Computed values

DFT (r2SCAN) predicts that CsAtF2 (R-3m) (remark: elastically unstable) has a ρ_calc of 4.66 g/cm³. DFT (r2SCAN) gives LaY2Pd2 (P4/mbm) (remark: elastically unstable) a ρ_calc of 7.04 g/cm³. DFT (r2SCAN) predicts that LaGaZrO5 (C2/c) has a ρ_calc of 5.63 g/cm³. r2SCAN+rVV10 predicts that Sr2GaAsSe5 (Cmc21) has a ρ_calc of 5.15 g/cm³.